rev-vdW-DF2 run on substitutional In impurity at a lattice site 2.1 Å beneath the (111) surface of Cu (remark: this method missed its lab check on pure metals) finished: substitution energy (In taken from gaseous InH3 minus 3/2 H2, Cu returned to solid Cu) = -1.63 eV, segregation energy (from the like site 4.1 Å deep, negative if this site is favored) = 0.03 eV